DFT results

| Crystal | Space group | Case | Method | Computed bandgap [eV] |
|---|---|---|---|---|
| BaSeO$_{4}$ | I4$_{1}$/amd | in the SrSeO$_{4}$ lattice | HISS+SOC | 7.59 |